Within HSE06 hybrid DFT, an iridium-on-zirconium substitution in monoclinic O$_{2}$Zr (charge +2, spin 3/2, about C1 symmetry, nucleus: Zr with 7 O at 2.04 to 2.25 Å, 3.23 Å from the atom with the most spin) (remark: hardly checked against measurements for such a metal; the isotropic part is numerically unsure by about 3 MHz; the isotropic part lacks core polarization) is found to have a ⁹¹Zr Fermi contact term A$_{iso}$ of -5.70 MHz.
Within HSE06 hybrid DFT, the zirconium-sulfur pair (Zr$_{\mathrm{Hf}}$–S$_{\mathrm{O}}$) in m-HfO$_{2}$ (charge +1, spin 1/2, on the O site with 3 Hf at a mean 2.08 Å, about C1 symmetry, nucleus: Zr with 6 O at 2.04 to 2.23 Å and 1 S at 2.89 Å, part of the defect, 2.89 Å from the atom with the most spin) (remark: this charge is never the stable one; the isotropic part is numerically unsure by about 3 MHz; the isotropic part lacks core polarization) is found to have a ⁹¹Zr Fermi contact term A$_{iso}$ of -4.06 MHz.